crystal; space group; case; method; remark; result; lab value
BeCd2HgTe4 (beryllium cadmium mercury telluride); Pmm2, No. 25; V_Te^0 (next to 1 Be), 32-atom supercell, elemental reference states; DFT-PBEsol; -; formation enthalpy 1.89 eV; -
Ca2YAgSe4 (calcium yttrium silver selenide); P2/m, No. 10; P_Se (next to 2 Ag, 3 Ca and 1 Y), 1 in every 16 substituted; DFT (r2SCAN); -; "computed largest energy gap near the Fermi level 0.779 eV; computed E_gap (HOMO-LUMO) 0.000 eV"; -
intermetallic Mg2Pt9Ag; P4/mmm, No. 123; Cu_Mg, 1 in every 4 substituted; DFT (r2SCAN); -; "length of lattice vector a 3.944 Å; cell length c 11.72 Å; avg. dopant–NN distance (12 neighbors) 2.751 Å; atomic volume change ΔΩ/Ω0 -0.850 %"; -
InAlSe3; -; sheet; DFT (r2SCAN); doubtful; electron affinity (EA) 5.00 eV; -
InGaO3 II; -; Fe_Ga, 1 in every 6 substituted; hybrid DFT (HSE06); -; "computed largest energy gap near the Fermi level 2.964 eV; computed E_gap (HOMO-LUMO) 2.964 eV; total spin moment per cell 5 μ_B; maximum local spin moment 4.185 μ_B"; undoped InGaO3 (β-Ga2O3 type, C2/m): band gap = 3.3 eV (approximate)
intermetallic Nb6MnAl; Pm-3, No. 200; -; DFT (r2SCAN); -; average DOS within approximately ±0.4 eV of the Fermi level 0.702 states/eV per atom; -
B4C2SeS; I-4, No. 82; -; RPA@r2SCAN; -; ΔH_mix relative to B2CS (I-42d) and B2CSe (I-42d) 13.92 meV atom⁻¹; -
intermetallic Mo3Cu4Al4; Cm, No. 8; Au_Cu (site 4 of 4), 1 in every 12 substituted; OFR2; -; average DOS within approximately ±0.4 eV of the Fermi level 0.528 states/eV per atom; -